Calculated properties

Compound & Case & Method & Remark & Loss of infrared intensity per cell, expressed as that of a single line of equal height [km/mol] \\
\hline
Si(100)-(2×1), with one H on each dimer atom & loss peak (mostly the Si-H stretch of SiH bonded to three Si) in the infrared difference spectrum (after less before, reacting groups only, field normal to the surface, 20 cm-1 line width) of the step Si-H* + AlMe3 → Si-AlMe2* + CH4, 1.2 nm² cell & r2SCAN+rVV10 & not checked against measurements; this method's intensities are noisy on Si and Ge, and weak ones by twofold or more; the product may have lower forms & 17 \\
(101) facet of SiO$_{2}$ (α-cristobalite) terminated by NH$_{2}$ at an areal density of 4.9 nm⁻² & loss peak (mostly the symmetric N-H stretch of weakly hydrogen-bonded NH2 bonded to Si) in the infrared difference spectrum (after less before, reacting groups only, field normal to the surface, 20 cm-1 line width) of the step N-H* + HfCl4 → N-HfCl3* + HCl, cell covering 1.6 square nanometres & r2SCAN+rVV10 & not checked against measurements; one of several forms of this termination; the product may have lower forms & 17 \\
(0001)-oriented α-Al$_{2}$O$_{3}$ with a hydroxylated surface (15.3 bridging OH sites/nm²) & loss peak (mostly the O-H stretch of OH bonded to two Al) in the infrared difference spectrum (after less before, reacting groups only, field normal to the surface, 20 cm-1 line width) of the step O-H* + SiCl4 → O-SiCl3* + HCl, cell covering 1.4 square nanometres & r2SCAN+rVV10 & not checked against measurements; the product may have lower forms & 37 \\
β-Si$_{3}$N$_{4}$(0001) surface terminated with 6.0 NH$_{2}$ and 6.0 NH per nm² & loss peak (mostly the wag of NH2 bonded to two Si) in the infrared difference spectrum (after less before, reacting groups only, field normal to the surface, 20 cm-1 line width) of the step N-MoF5* + NH3 → N-MoF4(NH2)* + HF (earlier: MoF6 binds at N-H and loses F as HF; one surface proton had also moved), cell covering 1.5 square nanometres & r2SCAN+rVV10 & not checked against measurements; the product may have lower forms & 15 \\
hydroxyl-terminated monoclinic HfO$_{2}$($\bar{1}$11) with 2.3 terminal and 2.3 bridged OH per nm² & loss peak (mostly the O-H stretch of hydrogen-bonded OH bonded to two Hf) in the infrared difference spectrum (after less before, reacting groups only, field normal to the surface, 20 cm-1 line width) of the step O-H* + O-HfCl3* → (O)2HfCl2* + HCl (earlier: HfCl4 binds at O-H and loses Cl as HCl), cell covering 1.3 square nanometres & r2SCAN+rVV10 & not checked against measurements; the product may have lower forms & 28 \\